First-principles data

* Rb₂ZrCl₂I₄ in C2/m, No. 12: HSE06 heat of formation -1.66 eV per atom
* B₄CO₄(110) in I4̄, No. 82, 8.1 Å slab: HSE06 calculated smallest valence-to-conduction band gap at the same k-point 6.343 eV
* intermetallic TiFeCo₄ in F4̄3m, No. 216: PBEsol+DMFT largest persistent d-electron local moment in the paramagnet 2.485 Bohr magnetons, maximum short-time (τ = 0) d-shell moment 2.722 Bohr magnetons
* WTiIr₂O₈ (tungsten titanium iridium oxide) in Cmm2, No. 35, neutral Ir vacancy (site 2 of 2), 24-atom cell, μ_i = μ_i(pure element): PBEsol E_f 0.54 eV
* intermetallic TaIr₂Cu in P4/mmm, No. 123: r²SCAN a-axis lattice constant 3.999 Å, unit cell dimension c 3.588 Å
* intermetallic Pd₄Cu₃Ga in I4/mmm, No. 139, neutral C interstitial, 32-atom cell, μ_i = μ_i(pure element): HSE06 (remark: doubtful: it includes the strain energy of another functional's geometry) E_f 3.77 eV
* intermetallic MnFe₂Pt in I4/mmm, No. 139: PBEsol+SOC (remark: not the ground state) electronic DOS in a window of about ±0.2 eV centered on the Fermi energy 0.926 states/eV per atom, largest on-site spin moment 3.088 Bohr magnetons, largest magnitude of the atomic orbital moment μ_L 0.073 Bohr magnetons
* HfTa2NbC4 in Pmm2, Sn substituting for Ta (site 2 of 2), 1 in 8: HSE06 electronic DOS in a window of about ±0.4 eV centered on the Fermi energy 0.235 states/eV per atom
* ordered Ba₀.₅Ca₀.₅ZnSn(112̄0) in P3̄m1, No. 164, 7.0 Å slab: optPBE-vdW (remark: doubtful: it includes the strain energy of another functional's geometry) specific surface energy 0.75 J/m2
* AuAsTe in P2₁/c, No. 14: HSE06 calculated electronic band gap 0.00 eV
* intermetallic FeCo₅(101̄0) in P6̄2m, No. 189, 7.4 Å slab: MACE-MPA-0 (machine-learned potential) specific surface energy 2.56 J/m2
* intermetallic TiTa₂ in I4/mmm, No. 139, Sn-for-Ta substitution, 1/18 substitution: PBEsol electronic DOS in a window of about ±0.4 eV centered on the Fermi energy 1.413 states/eV per atom
* ZnSe in C222: HSE06 calculated electronic band gap 1.71 eV; vs measured: ZnSe (F-43m): band gap 2.7 eV (bulk)
* ScHCl in R3̄m, No. 166, sheet, 1-layer slab: LDA electronic DOS in a window of about ±0.2 eV centered on the Fermi energy 0.211 states/eV per atom
* Sr₃Cu₂Ge₃ (strontium copper germanide) in Cmcm, No. 63, (010) face, 11.4 Å slab: HSE12s electronic DOS in a window of about ±0.2 eV centered on the Fermi energy 0.608 states/eV per atom
* ordered ZnGeSb₀.₅P₁.₅ in C2, No. 5: r²SCAN calculated density 4.671 g/cm³, average nearest-neighbor distance 2.381 Å, a-axis lattice constant 12.36 Å, lattice parameter b 5.598 Å, unit cell dimension c 5.634 Å, interaxial angle β in the conventional cell 116.5 degrees